Calculations on SrPd3P2 (space group C2/m, monoclinic) with HSE06 with spin-orbit coupling yield a calculated VBM–CBM gap of 0.00 eV. With DFT-HSE06, we obtain for MgAl10O16 (space group Cm) a calculated VBM–CBM gap of 5.22 eV. Calculations on ZnSiAsP (space group Cc, monoclinic) with DFT-HSE06 yield a calculated VBM–CBM gap of 1.79 eV. Calculations on TaNi4Ir (space group F-43m, cubic) with DFT-r2SCAN yield a calculated VBM–CBM gap of 0.00 eV. With DFT-HSE06, we obtain for ordered ZnTe0.2S0.8 (space group I-4m2, tetragonal) a calculated VBM–CBM gap of 2.02 eV. With DFT-HSE06, we obtain for SeS7 (space group P-1, triclinic) a calculated VBM–CBM gap of 2.71 eV. Calculations on MgGa2SiAs4 (space group I-42m, tetragonal) with DD-r²SCANH with spin-orbit coupling yield a calculated VBM–CBM gap of 1.62 eV. With DFT-HSE06, we obtain for strontium nitride (Sr3N2) (space group Ia-3, cubic) a calculated VBM–CBM gap of 1.21 eV. With DFT-HSE06, we obtain for cadmium pyroantimonate (Cd2Sb2O7) (space group C2/m, monoclinic) a calculated VBM–CBM gap of 2.73 eV.